First-principles data

transition-state theory on r2SCAN+rVV10 predicts that HfCl4 adsorbed on a full inhibitor layer of ethanethiol (bound by EtSH → C2H5S* + ½ H2; 6.1 per nm²) on bare W(110) surface (lateral cell area 1.48 nm², under 10 Pa of gas) (remark: not checked against measurements; with estimated vibrations) has a base-10 logarithm of the equilibrium fractional coverage of the intact adsorbate at 250 °C, without reactions of -10.5.

transition-state theory on optB88-vdW//r2SCAN+rVV10 gives MoCl5 adsorbed on a full inhibitor layer of ethanol (bound by EtOH + OH* → C2H5O* + H2O; 5.9 per nm²) on amorphous HfO2 surface with an OH density of 6.7 nm⁻² (lateral cell area 1.19 nm², under 10 Pa of gas) (remark: not checked against measurements; one patch of a glass that a learned potential made; with estimated vibrations) a base-10 logarithm of the equilibrium fractional coverage of the intact adsorbate at 400 °C, without reactions of -6.7.

transition-state theory on optB88-vdW//r2SCAN+rVV10 predicts that MoCl5 adsorbed on a full inhibitor layer of phenol (bound by phenol → C6H5O* + ½ H2; 2.6 per nm²) on bare Mo(110) (1.54 nm² cell, gas at 10 Pa) (remark: not checked against measurements; each molecule is taken to wait as the bound ion; the adsorbed precursor is ionized, so this holds only at about one per cell; with estimated vibrations) has a base-10 logarithm of the equilibrium fractional coverage of the intact adsorbate at 400 °C, without reactions of -3.2.

transition-state theory on HSE06-D3(BJ)//r2SCAN+rVV10 gives dimethylbis(methylcyclopentadienyl)hafnium adsorbed on hydroxylated monoclinic ZrO2(-111), with 4.5 bridging OH per nm² (1.33 nm² cell, gas at 10 Pa) (remark: not checked against measurements) a base-10 logarithm of the equilibrium fractional coverage of the intact adsorbate at 250 °C, without reactions of -1.7.

transition-state theory on optB88-vdW//r2SCAN+rVV10 predicts that butanal adsorbed on bare Pt(111) surface (lateral cell area 1.07 nm², under 10 Pa of gas) (remark: not checked against measurements; its electronic state is in doubt) has a base-10 logarithm of the equilibrium fractional coverage of the intact adsorbate at 250 °C, without reactions of -7.7.

transition-state theory on optB88-vdW//r2SCAN+rVV10 gives tetrakis(dimethylamido)hafnium adsorbed on a full inhibitor layer of acetic acid (bound by AcOH + NH2* → C2H3O2* + NH3; 4.3 per nm²), less one molecule per cell, on a-Si3N4 surface bearing 4.3 NH2 groups and 4.3 NH groups per nm² (lateral cell area 1.16 nm², under 10 Pa of gas) (remark: not checked against measurements; one patch of a glass that a learned potential made; the slab has a lower form; with estimated vibrations) a base-10 logarithm of the equilibrium fractional coverage of the intact adsorbate at 250 °C, without reactions of -5.7.

transition-state theory on r2SCAN+rVV10 predicts that MoO2Cl2 adsorbed on a full inhibitor layer of ethanethiol (bound by EtSH → C2H5S* + ½ H2; 5.0 per nm²) on clean TiN(100) surface (lateral cell area 1.78 nm², under 10 Pa of gas) (remark: not checked against measurements; with estimated vibrations) has a base-10 logarithm of the equilibrium fractional coverage of the intact adsorbate at 400 °C, without reactions of -11.2.

transition-state theory on HSE06-D3(BJ)//r2SCAN+rVV10 predicts that trichloro(propyl)silane adsorbed on amorphous Al2O3 surface with an OH density of 7.2 nm⁻² (lateral cell area 1.11 nm², under 10 Pa of gas) (remark: not checked against measurements; includes a surface proton's move; one patch of a glass that a learned potential made; the slab has a lower form) has a base-10 logarithm of the equilibrium fractional coverage of the intact adsorbate at 250 °C, without reactions of -5.5.

transition-state theory on ωB97M-V//r2SCAN+rVV10 gives tetrakis(dimethylamido)hafnium adsorbed on a full inhibitor layer of pivalic acid (bound by tBuCOOH + OH* → C5H9O2* + H2O; 2.8 per nm²), less one molecule per cell, on amorphous SiO2 with 4.1 OH per nm² (1.45 nm² cell, gas at 10 Pa) (remark: not checked against measurements; one patch of a glass that a learned potential made; the slab has a lower form; with estimated vibrations) a base-10 logarithm of the equilibrium fractional coverage of the intact adsorbate at 250 °C, without reactions of -5.7.

transition-state theory on HSE06-D3(BJ)//r2SCAN+rVV10 predicts that SiH3(NSi2H6) adsorbed on 2×1-reconstructed Si(100) with both atoms of each dimer terminated by one H apiece (lateral cell area 1.18 nm², under 10 Pa of gas) (remark: not checked against measurements) has a base-10 logarithm of the equilibrium fractional coverage of the intact adsorbate at 250 °C, without reactions of -7.5.

transition-state theory on optB88-vdW//r2SCAN+rVV10 gives bis(ethylcyclopentadienyl)ruthenium adsorbed on a full inhibitor layer of butylphosphonic acid (bound by BuPO3H2 + OH* → PC4H10O3* + H2O; 4.7 per nm²) on amorphous Ta2O5 with 4.7 OH per nm² (1.27 nm² cell, gas at 10 Pa) (remark: not checked against measurements; one patch of a glass that a learned potential made; the slab has a lower form; with estimated vibrations) a base-10 logarithm of the equilibrium fractional coverage of the intact adsorbate at 250 °C, without reactions of -6.1.

transition-state theory on optB88-vdW//r2SCAN+rVV10 predicts that tricarbonyl(trimethylenemethane)ruthenium adsorbed on a full inhibitor layer of 2,2,6,6-tetramethyl-3,5-heptanedione (enol) (bound by Hthd → C11H19O2* + ½ H2; 1.3 per nm²), less one molecule per cell, on bare Cu(111) surface (lateral cell area 1.48 nm², under 10 Pa of gas) (remark: not checked against measurements; the inhibitors move aside, over an unknown barrier; with estimated vibrations) has a base-10 logarithm of the equilibrium fractional coverage of the intact adsorbate at 250 °C, without reactions of -5.9.